## Ta2Tl3O6 [No. 193]
r²SCAN+rVV10, for the best-conducting or the mean polarisation results
photon energy at which transitions between bands give an ε2 of 1 for the best-conducting or the mean polarisation: 1.17 eV
energy of the lowest plasmon for the best-conducting or the mean polarisation: 3.14 eV

## AlK6As2 [No. 72], wavelength: 555, thickness: 200
r²SCAN, for the best-conducting or the mean polarisation results
photon energy at which transitions between bands give an ε2 of 1 for the best-conducting or the mean polarisation: 0.60 eV

## Y2NF2 [No. 164]
r²SCAN+D4, for the best-conducting or the mean polarisation results
photon energy at which transitions between bands give an ε2 of 1 for the best-conducting or the mean polarisation: 2.66 eV
energy of the lowest plasmon for the best-conducting or the mean polarisation: 2.38 eV

## CsMo3S3 [P63/m]
r²SCAN, for the best-conducting or the mean polarisation results
photon energy at which transitions between bands give an ε2 of 1 for the best-conducting or the mean polarisation: 2.14 eV
energy of the lowest plasmon for the best-conducting or the mean polarisation: 0.84 eV

## PbAgO2 [No. 166]
r²SCAN, for the best-conducting or the mean polarisation results
photon energy at which transitions between bands give an ε2 of 1 for the best-conducting or the mean polarisation: 1.56 eV
energy of the lowest plasmon for the best-conducting or the mean polarisation: 1.01 eV

## CaBa4Sb3O12 [No. 229]
r²SCAN, for the best-conducting or the mean polarisation results
photon energy at which transitions between bands give an ε2 of 1 for the best-conducting or the mean polarisation: 4.09 eV
energy of the lowest plasmon for the best-conducting or the mean polarisation: 1.01 eV

## ZrLu2N3 [No. 164]
r²SCAN, for the best-conducting or the mean polarisation results
photon energy at which transitions between bands give an ε2 of 1 for the best-conducting or the mean polarisation: 0.61 eV
energy of the lowest plasmon for the best-conducting or the mean polarisation: 1.97 eV

## InGaVO4 [R3m]
r²SCAN, for the best-conducting or the mean polarisation results
photon energy at which transitions between bands give an ε2 of 1 for the best-conducting or the mean polarisation: 0.97 eV
energy of the lowest plasmon for the best-conducting or the mean polarisation: 2.49 eV

## ZnSb3O8 [No. 113]
r²SCAN, for the best-conducting or the mean polarisation results
photon energy at which transitions between bands give an ε2 of 1 for the best-conducting or the mean polarisation: 1.22 eV
energy of the lowest plasmon for the best-conducting or the mean polarisation: 1.07 eV

## Al3HfC3 [No. 194]
r²SCAN, for the best-conducting or the mean polarisation results
photon energy at which transitions between bands give an ε2 of 1 for the best-conducting or the mean polarisation: 2.24 eV
energy of the lowest plasmon for the best-conducting or the mean polarisation: 1.80 eV

## SnBa2SbO6 [No. 160]
r²SCAN+rVV10, for the best-conducting or the mean polarisation results
photon energy at which transitions between bands give an ε2 of 1 for the best-conducting or the mean polarisation: 1.72 eV

## BiSr2O4 [No. 55]
r²SCAN, for the best-conducting or the mean polarisation results
photon energy at which transitions between bands give an ε2 of 1 for the best-conducting or the mean polarisation: 2.27 eV
energy of the lowest plasmon for the best-conducting or the mean polarisation: 1.12 eV

## Sr3LaO4 [Pm-3m]
r²SCAN, for the best-conducting or the mean polarisation results
photon energy at which transitions between bands give an ε2 of 1 for the best-conducting or the mean polarisation: 0.79 eV
energy of the lowest plasmon for the best-conducting or the mean polarisation: 1.80 eV

## HgSnS [P21/m]
r²SCAN, for the best-conducting or the mean polarisation results
photon energy at which transitions between bands give an ε2 of 1 for the best-conducting or the mean polarisation: 0.34 eV

## KBaBi2O6 [Fm-3m]
r²SCAN+rVV10, for the best-conducting or the mean polarisation results
photon energy at which transitions between bands give an ε2 of 1 for the best-conducting or the mean polarisation: 2.16 eV
energy of the lowest plasmon for the best-conducting or the mean polarisation: 1.72 eV

## ordered Ta0.5Nb0.5S2 [No. 160]
r²SCAN, for the best-conducting or the mean polarisation results
photon energy at which transitions between bands give an ε2 of 1 for the best-conducting or the mean polarisation: 1.77 eV
energy of the lowest plasmon for the best-conducting or the mean polarisation: 1.10 eV